Compound & Space group & System & Functional & Remark & Result \\
\hline
In2 La6 O1 & Fm-3m & - & r2SCAN+SOC & - & density of states within about 0.4 eV of the Fermi level 1.004 states/eV per atom \\
Fe9 Sc1 Ta2 & C2/m & Nb_{Ta} center, on 1 of 6 sublattice sites & DFT-HSE06 & - & density of states within about 0.4 eV of the Fermi level 0.431 states/eV per atom; spin polarisation near the Fermi level -0.97 %; net spin moment of the cell 62.18 μB; largest spin moment on one atom 3.003 μB \\
Hf1 Ni1 Si2 & P4/nmm & Au_{Ni} center, on 1 of 8 sublattice sites & DFT-r2SCAN & - & density of states within about 0.4 eV of the Fermi level 0.570 states/eV per atom \\
Hf2 Mo1 Pt1 & Fm-3m & - & SOGGA & - & density of states within about 0.4 eV of the Fermi level 0.420 states/eV per atom \\
Ba2AgZn4Ge3 & P-4m2 & - & optB86b-vdW & - & density of states within about 0.4 eV of the Fermi level 0.355 states/eV per atom \\
HfZrV4 & F-43m & - & DFT-HSE06 & - & density of states within about 0.4 eV of the Fermi level 1.611 states/eV per atom \\
As6 Bi2 Sn3 & Cm & Pb_{Sn} center (site 3 of 3), on 1 of 9 sublattice sites & DFT-r2SCAN & doubtful: this method may have relaxed the cell to another structure than the given one & density of states within about 0.4 eV of the Fermi level 0.231 states/eV per atom \\
Al5Si & P31m & Ge substituting for Si, 1 in 12 & DFT-r2SCAN & - & density of states within about 0.4 eV of the Fermi level 0.400 states/eV per atom \\
As1 Cu1 Pd2 & Fm-3m & Li_{Cu} center, on 1 of 8 sublattice sites & DFT-PBEsol & - & density of states within about 0.4 eV of the Fermi level 0.429 states/eV per atom \\
Cu7GaAl4 & P-1 & neutral Cu-on-Al antisite (next to 4 Al and 8 Cu), 24-atom cell & DFT-HSE06 & - & density of states within about 0.4 eV of the Fermi level 0.190 states/eV per atom \\
Al2 Ca2 Ga1 & C2/m & Li_{Ga} center, on 1 of 6 sublattice sites & DFT-r2SCAN & - & density of states within about 0.4 eV of the Fermi level 0.477 states/eV per atom \\
Mo6 Se8 Sr1 & R-3 & Te_{Se} center (3-fold site), on 1 of 16 sublattice sites & DFT (LDA) & - & density of states within about 0.4 eV of the Fermi level 0.384 states/eV per atom \\